Calculated properties

* orthorhombic Hf4O (space group Cmce): DFT-r2SCAN ρ 13.29 g/cm3, E_hull (compound itself excluded from the hull) 8 meV/atom, cohesive energy of the solid 6.83 eV/atom, N(EF) 0.43 per eV per atom
* Ag2Au2In (space group C2/m): DFT-r2SCAN shear modulus of elasticity 23 GPa, E 66 GPa